Computed values

[DFT (r2SCAN)] Sc2TaC2 (P-3m1): formation energy per atom = -0.77 eV/atom
[DFT (r2SCAN)] Sr2Zn2SiN4 (P2_1/c): formation energy per atom = -0.85 eV/atom
[DFT (r2SCAN)] Fe4Os (Fmmm): formation energy per atom = 0.09 eV/atom
[DFT (r2SCAN)] SrCrTiO6 (P-1): formation energy per atom = -2.76 eV/atom
[r2SCAN+rVV10] AlHTe (C2/m): formation energy per atom = -0.33 eV/atom
[r2SCAN+U] Mn2WO5 (P-1): formation energy per atom = -2.10 eV/atom
[r2SCAN+rVV10] Sc4Se5 (C2/m): formation energy per atom = -1.94 eV/atom
[DFT (r2SCAN)] Co5Ni (P-62m): formation energy per atom = 0.01 eV/atom
[DFT (PBEsol)] MgTi2VN4 (I-4m2): formation energy per atom = -1.50 eV/atom
[r2SCAN+rVV10] NiAu2As2 (P-1): formation energy per atom = -0.15 eV/atom
[r2SCAN+rVV10] MoNi3As3 (P6_3mc): formation energy per atom = -0.20 eV/atom
[DFT (PBEsol)] Z phase (CrNbN): formation energy per atom = -0.89 eV/atom
[DFT (r2SCAN)] rhombohedral lanthanum aluminate: formation energy per atom = -3.62 eV/atom; vs measured: formation enthalpy = -1801.6 kJ/mol, or -3.7345 eV/atom (perovskite, 298 K)
[r2SCAN+rVV10] CuNiFeKrS4 (P21/m): formation energy per atom = -0.09 eV/atom
[hybrid DFT (HSE06)] Na3CoO(CO3)2 (P-1): formation energy per atom = -1.49 eV/atom
[vdW-DF3-opt2] BiB4N4 (R-3m): formation energy per atom = -1.15 eV/atom